DFT results

Q: What does r2SCAN+rVV10 give for an inhibitor layer of butylphosphonic acid (bound by BuPO3H2 + OH* → PC4H10O3* + H2O) on a-TiO2 with an OH site density of 4.1 sites/nm² (1.46 nm² surface unit cell, packing density 0.7 molecules/nm²) (remark: one patch of a glass that a learned potential made)?
A: The highest occupied level of the slab relative to vacuum is -7.36 eV and the vacuum-referenced conduction band minimum (CBM) of the slab is -4.18 eV.

Task: estimate the r2SCAN with HSE06 band edges result for a cobalt-for-zinc substitution (CoZn) in wurtzite zinc oxide (remark: less sure for a partly filled d or f shell; the host's gap may be too narrow; this method missed its lab check).
Answer: ε(0/+1) − Ev 1.44 eV and Ec − ε(0/+1) 1.11 eV

Task: estimate the rev-vdW-DF2 result for CH3N(CH3)CH2CHN(CH2)CH3(ads) → CH3N(CH3)CH2CN(CH2)CH3(ads) + H(ads) on Si-terminated NiSi2(111) (remark: this method missed its lab check).
Answer: energy barrier for the surface reaction from the adsorbed initial state 1.01 eV

Task: estimate the PBEsol on rescaled r2SCAN geometries result for an unsupported Ø 0.44 nm nanowire with [111] axial orientation, made of cubic RhAl (rhodium aluminide) [No. 221] (modeled as a periodic Al3Rh3 cell of 6 atoms) (remark: this method missed its lab check on elements' work functions).
Answer: WF 4.74 eV

Q: What does HSE06 on r2SCAN+rVV10 geometries give for zinc blende ZnO with uncompensated vacancies on 6.25% of the O sites (supercell of Zn48O45, σij = 0 for all components) (remark: not checked against measurements)?
A: The highest occupied level relative to that of the wurtzite phase, aligned at the anions is 0.21 eV and the E_CBM − E_CBM(wurtzite), aligned at the anions is -0.35 eV.

Q: What does r2SCAN+rVV10 give for one Ni atom on free-standing monolayer 1H-MoS2 with two S vacancies, one in each face and as close as they can be, at 2% biaxial tension (where it lands) (remark: this method missed its lab check)?
A: The absolute out-of-plane displacement from the sheet mid-plane is 1.72 Å.

Task: estimate the optB88-vdW//r2SCAN+rVV10 result for WCl5 adsorbed on a full inhibitor layer of acetic acid (bound by AcOH → C2H3O2* + ½ H2; 5.6 per nm²) on bare TiN(100) (1.78 nm² cell) (remark: not checked against measurements; the adsorbed precursor is ionized, so this holds only at about one per cell).
Answer: molecular adsorption energy, E(surface + molecule) − E(surface) − E(molecule) -1.34 eV

Task: estimate the r2SCAN+rVV10 result for the etch step *RuO3 + *F → RuO3F(g) (the Ru is an adatom, and takes F from the terrace) on Ru(0001) + 4.0 F nm⁻² (terrace) (in-plane supercell area: 1.01 nm2) (remark: not checked against measurements; other bonds change too; the open-shell product is less sure; the path was followed in a higher electronic state).
Answer: energy to desorb the gaseous product 5.77 eV

Q: What does B3LYP-D4/C-PCM give for the intermediate in the aqueous cleavage of the Al-N bond of Al(OH)2(H2O)-NHAl(OH)2(H2O) (a cluster model of AlN) by NH2OH (by its O) (3 further explicit waters, etchant at 1 mol/L, a path on which the metal first binds the new group; at this point: with the bond whole and a new group other than water on the metal)?
A: The Al(central)–N(leaving) bond length is 1.949 Å.

Task: estimate the harmonic transition-state theory on rev-vdW-DF2 result for the elementary step CHC(O)CF(O)O* + * → CHCO* + OCFO* on Cu(111) (remark: this method missed its lab check on barriers).
Answer: log10 kf(200 °C) in s⁻¹ 8.1, log10 kf(300 °C) in s⁻¹ 8.9, log10 kf(400 °C) in s⁻¹ 9.5 and log10 of the reverse rate constant in s⁻¹ at 300 °C, per site at unit coverages -6.3

Q: What does r2SCAN+rVV10 give for In_5 adsorbed on a 2D h-BN monolayer (lowest-energy structure found, unreacted with the surface) (remark: this method missed its lab check)?
A: The −E_form per atom of the adsorbed cluster, relative to isolated adatoms (positive = stable) is 1.23 eV, the ΔE for detaching one adatom to infinite separation on the surface is 1.59 eV, the per-atom atomization energy of the supported cluster, to free atoms and the bare surface is 1.55 eV and the energy required to break up into separate 3- and 2-atom clusters on the surface is 2.15 eV.

Q: What does r2SCAN give for interstitial H in amorphous In-Ga-Zn oxide (In:Ga:Zn = 4:2:3) (168-atom sample no. 1) (remark: a learned potential made the glass; not checked against measurements; the RPA puts such levels lower in energy; the trap may ionise in a larger cell)?
A: The energy of the conduction band minimum relative to the (+1/-1) transition level, between each charge state's most favourable site is -1.16 eV.

Task: estimate the LDA result for polar orthorhombic (Pca21) HfO2 with Al on 12.5% of the cation sites and compensating vacancies on 3.12% of the O sites, with the dopants filling adjacent cation planes in turn, normal to the polar phase's c axis (stress-free, Hf28Al4O62 cell, single domain, axis 1 the long one and 3 along the polarization as counted from fluorite) (remark: not checked against measurements).
Answer: thin-film piezoelectric coefficient d33,f along c, substrate-clamped -2.78 pm/V

Task: estimate the RPBE//r2SCAN+rVV10 result for an inhibitor layer of butanethiol (bound by BuSH → C4H9S* + H*) on clean (010) surface of orthorhombic NiSi (Pnma, b < a and b < c) (1.13 nm² periodic slab model) (remark: r2SCAN+rVV10 missed its lab check on layers' densities and losses; the slab has a lower form).
Answer: maximum coverage before sites run out or added molecules gain over 1.6 eV less than the first 4.4 molecules per nm²

Task: estimate the r2SCAN+rVV10 result for the reaction Mo(NtBu)2(NMe2)2 → Mo(NtBu)(NMe2)2* + NtBu* (Mo(NtBu)2(NMe2)2 = bis(tert-butylimido)bis(dimethylamido)molybdenum) at a full inhibitor layer of butanal (bound by butanal → C4H7O* + ½ H2; 4.0 per nm²), less one molecule per cell, on clean tungsten (110) surface (1.48 nm² periodic slab model) (remark: not checked against measurements; an unconfirmed saddle; its electronic state is in doubt).
Answer: saddle-point energy relative to the isolated reactants 1.11 eV, activation barrier relative to the adsorbed state 2.20 eV and change in transition-state energy on inhibition, inhibited minus uninhibited, most favourable site on each surface 6.29 eV

Q: What does transition-state theory on rev-vdW-DF2//r2SCAN+rVV10 (no better than guessing on published processes) give for the initial uptake of AsH3 with no inhibitor on clean p(2×2)-reconstructed Si(100) surface with asymmetric dimers compared with amorphous SiO2 bearing 4.1 OH groups per nm² (under 10 Pa of precursor) (remark: this method missed its lab check on sticking probabilities; first steps on ideal surfaces, not a film's selectivity; one patch of a glass that a learned potential made; the limits are for a further step that takes 1 s or no time; the slab has a lower form; this approach missed its lab check on selectivity)?
A: The lower-bound log10 uptake selectivity (rate on bare Si over rate on SiO2) at 400 °C is 14.4, the lower-bound log10 uptake selectivity (rate on bare Si over rate on SiO2) at 500 °C is 10.8, the lower-bound log10 uptake selectivity (rate on bare Si over rate on SiO2) at 600 °C is 8.1, the upper limit of log10 selectivity (ratio of uptake rates) for bare Si over SiO2 at 400 °C is 18.9, the upper limit of log10 selectivity (ratio of uptake rates) for bare Si over SiO2 at 500 °C is 16.7 and the upper limit of log10 selectivity (ratio of uptake rates) for bare Si over SiO2 at 600 °C is 14.9.

Task: estimate the r2SCAN+rVV10 result for initially bare AlN(10-10), after adsorbing 4.3 H per nm² (0.93 nm² cell).
Answer: Bader charge state (average net charge) of newly added H attached to 1 Al -0.78 e and mean H-Al bond length for added H bonded to 1 Al 1.601 Å

Task: estimate the r2SCAN with half a core hole result for an O atom (neighbours Ga at 1.83 Å (which has 4 O), Zn at 1.87 Å (4 O), In at 2.18 Å (6 O)) in amorphous InGaZnO4 (defect-free, quenched sample 2, 1 eV broadening, energy scale calibrated to ZnO's measured peak) (remark: not checked against measurements; a learned potential made the glass).
Answer: O K-edge absorption cross section at the 1st of 3 peaks 0.79 Mb, σ_abs at O K-edge peak 2 of 3 1.13 Mb and oxygen K-edge X-ray absorption cross section at peak 3 of 3 0.49 Mb

Q: What does harmonic transition-state theory on rev-vdW-DF2 give for the surface reaction SiH2F_ads → SiH2_ads + F_ads on single-crystal Mo(111) (remark: this method missed its lab check on barriers)?
A: The log10 kf(200 °C) in s⁻¹ is 9.1, the log10 kf(300 °C) in s⁻¹ is 9.8, the log10 kf(400 °C) in s⁻¹ is 10.3 and the log10 of the reverse rate constant in s⁻¹ at 300 °C, per site at unit coverages is 7.5.

Task: estimate the r2SCAN result for nickel–aluminum divacancy in orthorhombic Ni5Al3 [No. 65] (a < b setting) (remark: not checked against measurements; a lower path may exist).
Answer: ΔVm (b axis) 3.3 Å^3, Vineyard attempt frequency along b 1.3 THz and modulus of the imaginary phonon frequency at the saddle-point configuration, jump along [010] 3.4 THz

Task: estimate the r2SCAN+rVV10 result for zinc blende Al0.75Sc0.25N with Lu on 12.5% of the cation sites (stress-free, one quasi-random Al30Sc12Lu6N48 cell) (remark: not checked against measurements).
Answer: a 4.578 Å

Task: estimate the RPBE//rev-vdW-DF2 result for the splitting of adsorbed cyclo[CH(SiH2)CHCHCHCH] into surface-bound Cp and SiH2 fragments on the PtSi(011) slab terminated by silicon (cell edges b < a < c) (remark: not checked against measurements).
Answer: reaction energy at infinite separation of the adsorbed species 0.41 eV

Task: estimate the LDA on r2SCAN+rVV10 geometries result for a free-standing (011) film of 8 cation layers cut from polar orthorhombic (Pca21) ZrO2 (polar axis c, with 1 × (O replaced by 2 Cl) on each face per 38 Å² cell, faces named by its polarization as cut) (remark: not checked against measurements).
Answer: E_rel of the parent crystal (reference: bulk monoclinic P21/c) 40.1 meV per cation

Task: estimate the scalar-relativistic ωB97M-V result for an isolated pair of neutral Mn and Tc atoms (lowest electronic state found, head-on collision, by centre-of-mass energy) (remark: not checked against measurements).
Answer: classical turning point at 1000 eV 0.596 Å and classical turning point at 3000 eV 0.4146 Å